Simulation summary

With r²SCAN, we obtain for InCa3P3 (space group Pnma, No. 62) a mean Bader basin volume (Ca) of 14.4 Å³, a mean Bader basin volume (In) of 20.3 Å³ and a mean Bader basin volume (P) of 35.2 Å³. Calculations on Co2PdTe4 (space group Fd-3m) with r²SCAN yield a mean Bader basin volume (Co) of 12.3 Å³, a mean Bader basin volume (Pd) of 23.4 Å³ and a mean Bader basin volume (Te) of 27.1 Å³. With r²SCAN, we obtain for Lu4Te4O26S4 (space group P-1, No. 2) a mean Bader basin volume (Lu) of 12.0 Å³, a mean Bader basin volume (Te) of 19.4 Å³, a mean Bader basin volume (S) of 3.3 Å³ and a mean Bader basin volume (O) of 15.9 Å³. Calculations on KLiInBr3 (space group P21/m) with r2SCAN+rVV10 yield a mean Bader basin volume (K) of 21.5 Å³, a mean Bader basin volume (Li) of 3.8 Å³, a mean Bader basin volume (In) of 34.0 Å³ and a mean Bader basin volume (Br) of 41.6 Å³. With r2SCAN+rVV10, we obtain for CePb2Cs3Se6 (space group C2/m, No. 12) a mean Bader basin volume (Cs) of 38.2 Å³, a mean Bader basin volume (Pb) of 25.5 Å³, a mean Bader basin volume (Ce) of 19.9 Å³ and a mean Bader basin volume (Se) of 37.2 Å³. Calculations on EuLiPS4 (space group I41/acd, No. 142) with r²SCAN yield a mean Bader basin volume (Li) of 3.6 Å³, a mean Bader basin volume (Eu) of 21.0 Å³, a mean Bader basin volume (P) of 10.4 Å³ and a mean Bader basin volume (S) of 31.9 Å³. Calculations on Ga2Sr2Si (space group C2/m, No. 12) with r²SCAN yield a mean Bader basin volume (Sr) of 21.1 Å³, a mean Bader basin volume (Ga) of 30.5 Å³ and a mean Bader basin volume (Si) of 29.6 Å³. Calculations on AlV3 (space group P21/m, No. 11) with r²SCAN yield a mean Bader basin volume (V) of 13.5 Å³ and a mean Bader basin volume (Al) of 15.1 Å³. Calculations on CoAm2S2O14Te2 (space group P-1, No. 2) with r2SCAN+U yield a mean Bader basin volume (Co) of 8.9 Å³, a mean Bader basin volume (Am) of 17.4 Å³, a mean Bader basin volume (Te) of 19.8 Å³, a mean Bader basin volume (S) of 3.5 Å³ and a mean Bader basin volume (O) of 15.2 Å³. Calculations on Ca3PdSi3 (space group Cmcm) with r²SCAN yield a mean Bader basin volume (Ca) of 14.4 Å³, a mean Bader basin volume (Pd) of 26.0 Å³ and a mean Bader basin volume (Si) of 26.9 Å³. With r2SCAN+rVV10, we obtain for MnBi4Se7 (space group Cm, No. 8) a mean Bader basin volume (Bi) of 24.4 Å³, a mean Bader basin volume (Mn) of 13.1 Å³ and a mean Bader basin volume (Se) of 31.4 Å³. Calculations on SrSi2B2O8 (space group Pnma) with r²SCAN yield a mean Bader basin volume (Sr) of 17.2 Å³, a mean Bader basin volume (Si) of 2.7 Å³, a mean Bader basin volume (B) of 1.1 Å³ and a mean Bader basin volume (O) of 14.9 Å³. With r2SCAN+U, we obtain for Mn2ZnGeO6 (space group R3, No. 146) a mean Bader basin volume (Zn) of 9.3 Å³, a mean Bader basin volume (Mn) of 8.1 Å³, a mean Bader basin volume (Ge) of 6.2 Å³ and a mean Bader basin volume (O) of 11.6 Å³. With r2SCAN+rVV10, we obtain for 3R-zirconium(II) chloride a mean Bader basin volume (Zr) of 15.5 Å³ and a mean Bader basin volume (Cl) of 24.4 Å³. With r2SCAN+rVV10, we obtain for PaHSeBr (space group R3m, No. 160) a mean Bader basin volume (Pa) of 19.3 Å³, a mean Bader basin volume (H) of 6.5 Å³, a mean Bader basin volume (Se) of 32.6 Å³ and a mean Bader basin volume (Br) of 32.4 Å³. With r²SCAN, we obtain for TiCuSiAs (space group P4/nmm) a mean Bader basin volume (Ti) of 10.1 Å³, a mean Bader basin volume (Cu) of 11.8 Å³, a mean Bader basin volume (Si) of 16.7 Å³ and a mean Bader basin volume (As) of 19.7 Å³. With r²SCAN, we obtain for YCuSi (space group P63/mmc) a mean Bader basin volume (Y) of 15.3 Å³, a mean Bader basin volume (Cu) of 17.3 Å³ and a mean Bader basin volume (Si) of 23.2 Å³. Calculations on ErBaF5 (space group C2/c, No. 15) with r²SCAN yield a mean Bader basin volume (Ba) of 22.8 Å³, a mean Bader basin volume (Er) of 11.8 Å³ and a mean Bader basin volume (F) of 13.6 Å³. Calculations on C10H8CdN6S2 (space group Cmce) with r2SCAN+rVV10 yield a mean Bader basin volume (Cd) of 15.0 Å³, a mean Bader basin volume (C) of 10.0 Å³, a mean Bader basin volume (N) of 16.0 Å³, a mean Bader basin volume (H) of 5.8 Å³ and a mean Bader basin volume (S) of 31.7 Å³. Calculations on PtCo2Zr8 (space group C2/m, No. 12) with r²SCAN yield a mean Bader basin volume (Zr) of 18.1 Å³, a mean Bader basin volume (Co) of 22.5 Å³ and a mean Bader basin volume (Pt) of 31.2 Å³. With r²SCAN, we obtain for RbNaHg4 (space group P6/mmm) a mean Bader basin volume (Rb) of 30.4 Å³, a mean Bader basin volume (Na) of 10.4 Å³ and a mean Bader basin volume (Hg) of 35.7 Å³. Calculations on W3BaO9 (space group Pmma, No. 51) with r2SCAN+U yield a mean Bader basin volume (Ba) of 23.2 Å³, a mean Bader basin volume (W) of 9.4 Å³ and a mean Bader basin volume (O) of 14.2 Å³. With r²SCAN, we obtain for TiK2Si3O9 (space group R3, No. 146) a mean Bader basin volume (K) of 20.6 Å³, a mean Bader basin volume (Ti) of 6.8 Å³, a mean Bader basin volume (Si) of 2.8 Å³ and a mean Bader basin volume (O) of 16.8 Å³. Calculations on In5Fe2Nb4 (space group P2/m, No. 10) with r²SCAN yield a mean Bader basin volume (Nb) of 16.8 Å³, a mean Bader basin volume (Fe) of 14.0 Å³ and a mean Bader basin volume (In) of 22.1 Å³.